Formula & System & Method & Remark & Weakening of adsorption relative to the clean surface (positive if weaker) [eV] \\
\hline
atomic H adsorbed on Mo(110) precovered with 1.7 (CH3)3CN per nm² & 1.75 nm² cell & rev-vdW-DF2 & this method missed its lab check on clean surfaces; the clean surface's cell may differ in width & -0.06 \\
atomic H adsorbed on Ru(10-15) precovered with 1.8 PhEt per nm² & 1.69 nm² cell, PhEt: ethylbenzene & RPBE//rev-vdW-DF2 & the same calculation in rev-vdW-DF2 missed its lab check on clean surfaces; the clean surface's cell may differ in width & 0.12 \\
Al(CH$_3$)$_3$ adsorbed on the Al/Ni-terminated (110) surface of NiAl at an acetylacetonate precoverage of 1.2 nm⁻² & 1.64 nm² cell, acac: acetylacetonate & r2SCAN+rVV10//rev-vdW-DF2 & the same calculation in rev-vdW-DF2 missed its lab check on clean surfaces; the clean surface's cell may differ in width & -0.08 \\
RuO$_4$ on Al-terminated RuAl(100) with 4.7 preadsorbed C$_2$H$_5$ per nm² & simulation cell of 1.07 nm² in the surface plane & rev-vdW-DF2 & this method missed its lab check on clean surfaces; the layer rearranges into a higher form than its reference, and a lower one may exist; the surface itself rearranges & 1.67 \\
atomic I adsorbed on Ru/Si-terminated CsCl-type RuSi(110) precovered with 2.9 Me-amd per nm² & 1.7 nm² cell, Me-amd: N,N'-dimethylacetamidinate & r2SCAN+rVV10//rev-vdW-DF2 & the same calculation in rev-vdW-DF2 missed its lab check on clean surfaces; the layer rearranges into a higher form than its reference, and a lower one may exist; the clean surface's cell may differ in width & 0.14 \\
N(CH$_3$)$_3$ on AlF-precovered Rh(111) (11.9 AlF/nm²) & simulation cell of 1.01 nm² in the surface plane & RPBE//rev-vdW-DF2 & the same calculation in rev-vdW-DF2 missed its lab check on clean surfaces; the search may have missed a lower arrangement of the layer; it binds differently on the clean surface & 0.21 \\
atomic Al adsorbed on Al-terminated θ-CuAl2(001) precovered with 2.7 dmap per nm² & 1.83 nm² cell, dmap: 1-dimethylamino-2-propoxide & RPBE//rev-vdW-DF2 & the same calculation in rev-vdW-DF2 missed its lab check on clean surfaces; the surface itself rearranges; the search may have missed a lower arrangement of the layer; the clean surface's cell may differ in width & 0.25 \\
MoO$_2$Cl$_2$/MoSi$_2$(112) adsorption system (tetragonal phase, Si-terminated, 16.9 Si/nm² preadsorbed) & simulation cell of 1.24 nm² in the surface plane & r2SCAN+rVV10//rev-vdW-DF2 & the same calculation in rev-vdW-DF2 missed its lab check on clean surfaces; the surface itself rearranges; the layer rearranges into a lower form than its reference; an adsorbed state may be short-lived; the layer has a lower arrangement that the search missed & 0.53 \\